First-principles data

a free-standing (001) film of 6 cation layers cut from polar orthorhombic (Pca21) ZrO2, polar axis c, 1×2 cell, with 2 × (OH⁻ added on the positive face and H⁺ added on the negative face), doped with 2 Sm for Zr and 1 O vacancy per 53 Å² cell, dopants in the outermost cation layer at the polarization's positive face
functional: r2SCAN+rVV10
remark: not checked against measurements; includes a lasting rearrangement of the host
average effective coordination number (ECN) of samarium atoms: 6.1
⟨d_bond⟩ of Sm: 2.375 Å
⟨q_Bader⟩ of Sm: 2.17 e
smallest samarium–samarium spacing: 3.62 Å
distance from the O vacancy to the nearest Sm atom: 2.40 Å
mean bond-vector change far from the dopant atoms: 0.02 Å